- wurtzite ZnO (P63mc), Se on O's site, neutral: r²SCAN shortest Se–Zn distance around Se (×3) 2.33 Å, force constant k of the Se–Zn stretch (3 nearest Zn atoms) 7.3 eV/Å², separation between selenium and its 4th closest neighboring zinc atom 2.35 Å, spring constant along the line from selenium to the 4th closest zinc atom 6.5 eV/Å²